Computed values

wet chemical oxidation of the In-Sb bond in InSb (cluster model InCl2(H2O)-SbH2) by aqueous Br2, +3 explicit H2O, 1 M etchant, 1-step oxidation
functional: r2SCAN-D4/SMD//B3LYP-D4
remark: this method missed its lab check; in ωB97M-V/SMD it lies below a neighboring minimum, so is no barrier from that side; includes the metal's uptake of water; the metal may hold too few waters
ΔG‡ relative to separated reactants (In-Br and Sb-Br forming, In-Sb and Br-Br breaking, 25 °C): 7.8 kJ mol⁻¹

the aqueous cleavage of the Si-Br bond of SiH(SiH3)2-Br (a cluster model of silicon after a halogen's etch) by OH⁻, 3 further explicit waters, etchant at 1 mol/L, direct path with no adduct
functional: LC-ωPBE-D3(BJ)/SMD//B3LYP-D4
remark: this method missed its lab check; no saddle was found, so a constrained structure stands in for it
relative free energy of the TS (Si-O formation, Si-Br cleavage and H transfer, separated reactants = 0, 25 °C): 37.5 kJ mol⁻¹

aqueous oxidation of the Si-H bond of Si(SiH3)3-H (a cluster model of silicon) by peracetic acid with HF, +3 explicit H2O, [preassociated etchant] = 1 M, one-step oxidation
functional: ωB97M-V/C-PCM//B3LYP-D4
remark: this method missed its lab check; probably too high, as this functional overestimates saddles with a long O-O bond
free energy barrier from the separated reactants at 25 °C for forming Si–O and H–O bonds and breaking Si–H and O–O bonds with transfer of 4 H: 147.6 kJ mol⁻¹

aqueous acid etch step on an oxidized Nb nitride surface (cluster NbO(OH)2-NHNbO(OH)2, Nb-N bond hydrolyzed with H3O⁺), hydrolysis in 1 M etchant with 3 extra explicit solvent waters
functional: ωB97M-V/C-PCM//B3LYP-D4
remark: this method missed its lab check; no saddle was found, so a constrained structure stands in for it; includes the metal's uptake of water; the metal may hold too few waters; forms with a further bridge, which can be much lower, were left out
relative Gibbs free energy of the Nb–N cleavage TS at 25 °C (separated reactants = 0): -35.3 kJ mol⁻¹

aqueous-phase scission of the yttrium–oxygen bond in YCl2(H2O)-OY(OH)2(H2O) (a molecular model for Y2O3) by the OH⁻ ion, hydrolysis in 1 M etchant with 3 extra explicit solvent waters
functional: r2SCAN-D4/SMD//B3LYP-D4
remark: this method missed its lab check; in ωB97M-V/SMD it lies below a neighboring minimum, so is no barrier from that side; includes the metal's uptake of water; the metal may hold too few waters; forms with a further bridge, which can be much lower, were left out
relative Gibbs free energy of the Y–O cleavage TS at 25 °C (separated reactants = 0): -45.0 kJ mol⁻¹

the aqueous cleavage of the Sn-O bond of Sn(OH)3-OSi(OH)3 (a cluster model of a silicate of Sn) by water, 3 further explicit waters, in pure water, hydrolysis
functional: ωB97M-V/SMD//B3LYP-D4
remark: this method missed its lab check; no saddle was found, so a constrained structure stands in for it; includes the metal's uptake of water; the metal may hold too few waters; forms with a further bridge, which can be much lower, were left out
relative Gibbs free energy of the Sn–O cleavage TS at 25 °C (separated reactants = 0): 1.0 kJ mol⁻¹

aqueous cleavage of the Zn-O bond of Zn(OH)(H2O)2-OSn(OH)3 (a cluster model of an oxide of In, Ga, Zn or Sn, such as IGZO or ITO) by acid hydrolysis with H3O⁺, hydrolysis in 1 M etchant with 3 extra explicit solvent waters
functional: PBE0-D3(BJ)/SMD//B3LYP-D4
remark: this method missed its lab check; includes the metal's uptake of water; the metal may hold too few waters; forms with a further bridge, which can be much lower, were left out
relative Gibbs free energy of the Zn–O cleavage TS at 25 °C (separated reactants = 0): -82.9 kJ mol⁻¹
product-complex free energy at 25 °C, referenced to the free reactants: -94.5 kJ mol⁻¹

the aqueous oxidation of the Si-H bond of Si(GeH3)(SiH3)2-H (a cluster model of SiGe) by H2O2, 3 further explicit waters, etchant at 1 mol/L, one-step oxidation
functional: ωB97M-V/SMD//B3LYP-D4
remark: this method missed its lab check; probably too high, as this functional overestimates saddles with a long O-O bond
free energy barrier from the separated reactants at 25 °C for forming Si–O and H–O bonds and breaking Si–H and O–O bonds with transfer of 4 H: 181.1 kJ mol⁻¹

oxidative attack of H2O2 on the Ge–Ge bond of the SiGe model cluster Ge(SiH3)2(OH)-GeH3 in aqueous solution, +3 explicit H2O, 1 M etchant, 1-step oxidation
functional: ωB97M-V/C-PCM//B3LYP-D4
remark: this method missed its lab check; probably too high, as this functional overestimates saddles with a long O-O bond
Gibbs energy of the transition state relative to the separated reactants (2 Ge-O bonds form, Ge-Ge breaks, O-O breaks and 2 H transfers, 25 °C): 160.5 kJ/mol

wet chemical oxidation of the In-As bond in InAs (cluster model InCl2(H2O)-AsH2) by aqueous Br2, +3 explicit H2O, 1 M etchant, 1-step oxidation
functional: ωB97M-V/SMD//B3LYP-D4
remark: this method missed its lab check; no saddle was found, so a constrained structure stands in for it; in ωB97M-V/SMD it lies below a neighboring minimum, so is no barrier from that side; includes the metal's uptake of water; the metal may hold too few waters
ΔG‡ relative to separated reactants (In-Br and As-Br forming, In-As and Br-Br breaking, 25 °C): 14.9 kJ mol⁻¹

the aqueous cleavage of the Ta-O bond of TaO(OH)2-OTaO(OH)2 (a cluster model of Ta2O5) by water (helped by NH3), 3 further explicit waters, etchant at 1 mol/L, hydrolysis
functional: ωB97M-V/C-PCM//B3LYP-D4
remark: this method missed its lab check; in ωB97M-V/SMD it lies below a neighboring minimum, so is no barrier from that side; includes the metal's uptake of water; the metal may hold too few waters; forms with a further bridge, which can be much lower, were left out
relative Gibbs free energy of the Ta–O cleavage TS at 25 °C (separated reactants = 0): -40.5 kJ mol⁻¹

water attack on cluster-modeled Y2O3 (Y(OH)2(H2O)-OY(OH)2(H2O)) with Y-O bond rupture in aqueous solution, 3 extra explicit H2O, pure water, hydrolysis reaction
functional: ωB97M-V/SMD//B3LYP-D4
remark: this method missed its lab check; in ωB97M-V/SMD it lies below a neighboring minimum, so is no barrier from that side; includes the metal's uptake of water; the metal may hold too few waters; forms with a further bridge, which can be much lower, were left out
relative Gibbs free energy of the Y–O cleavage TS at 25 °C (separated reactants = 0): -7.8 kJ mol⁻¹